We ran HSE06 on Cs4CuHgAs2 (C2/m) (remark: doubtful: it includes the strain energy of another functional's geometry) and found that its ΔE_f is -0.31 eV per atom.
When Zn2In3MnS8 (R-3m) is calculated with r2SCAN, the ΔE_f is -0.83 eV per atom.
We ran LAK on rhombohedral KSbSeTe (R3m) and found that its ΔE_f is -0.63 eV per atom.
When hexagonal Zr₄GeCdC₂ (P6̄m2) is calculated with r2SCAN, the ΔE_f is -0.80 eV per atom.
We ran LDA on rhombohedral MgHg₃SeTe₃ (R3m) and found that its ΔE_f is -0.37 eV per atom.
We ran r2SCAN on orthorhombic Mg₃InTe₄ (Cmmm) and found that its ΔE_f is -0.80 eV per atom.
We ran HSE06 on tetragonal Fe₂Co₅Ni (I4/mmm) and found that its ΔE_f is -0.17 eV per atom.
We ran r2SCAN+rVV10 on NbCr3C4 (Fmm2) (remark: doubtful: it includes the strain energy of another functional's geometry) and found that its ΔE_f is 0.03 eV per atom.